First-principles data

Formula & Symmetry & Case & Theory & Theoretical largest eigenvalue gap in the neighborhood of the Fermi level [eV] & Theoretical HOMO-LUMO gap [eV] \\
\hline
CdInGaO$_{4}$ & Cm, #8 & F at the O position ($\mathrm{F_{O}}$) (next to 2 Cd, 1 Ga and 1 In), 1 of 16 replaced & r2SCAN & 0.705 & 0.000 \\